Computed values

Cd3SiP2S2 (space group P-4m2); r2SCAN; calculated smallest direct band-gap energy E_g,dir 0.72 eV
Ni2Be (space group I4/mcm); r2SCAN; ΔE_f -0.22 eV/atom
CuGd3O6 (space group P-1); HSE06, on the structure from r2SCAN+U, of the electrons alone, at long wavelengths; linear birefringence 0.381; index of refraction 2.177
ZrCa4N3 (space group P2_1/m), wavelength: 633, thickness: 10; r2SCAN; reflectivity difference ΔR between polarisations at λ = 633 nm 23 points; volume-normalized absorption cross-section of a small spherical particle in water, averaged over λ = 400–700 nm 14.5 μm² per μm³; volume-normalized absorption cross-section of a small spherical particle in water, averaged over λ = 700–1350 nm 20.0 μm² per μm³; mean imaginary relative permittivity ε″ due to interband transitions in the 800–2500 nm range 7.7
TaTi7Fe6CaNaO24 (space group R3); r2SCAN+U; average volume per atom 10.5 Å3/atom
SnBe7Te8 (space group P3m1); PBEsol; net magnetic moment μ 0.00 μB/atom
Pt3Ni3Co2Fe (space group Imm2); phonons alone in PBEsol, with the spins held in order, at 300 K; electron mean free path due to electron-phonon scattering at 300 K 38.3 nm; phonon contribution to the electrical resistivity at 300 K 4.30 μΩ-cm
RbGeCl3 (space group Pnma); r2SCAN; mass per unit volume 3.16 g/cm^3; E_compound − E_competing phases 51 meV per atom; cohesive energy 3.17 eV/atom
TaHgHS2 (space group P-6m2); r2SCAN+rVV10; G-modulus 23 GPa; elastic modulus (E) 59 GPa
lanthanum hexaboride (space group Pm-3m); r2SCAN; G-modulus 141 GPa; elastic modulus (E) 335 GPa; vs experiment: Young's modulus 479 GPa (CaB6 type)
Ga2Ca2O5 (space group Pbca); HSE06; ΔE_f -2.48 eV/atom
ZrTe2O6 (space group Pa-3); DD-r2SCANH with spin-orbit coupling; calculated E_gap 5.71 eV
AgAs2 (space group Pca2_1); HSE06; net magnetic moment μ 0.00 μB/atom
Pb2Pd3Sb (space group P6_3/mmc), (10-10)-oriented surface; PBEsol; vacuum work function 4.24 eV
AlV3H (space group P4_2/mnm), (311)-oriented surface; r2SCAN; γ_surf 2.38 J m⁻²
Y2Zn15Al2 (space group R-3m); r2SCAN; G-modulus 67 GPa; elastic modulus (E) 162 GPa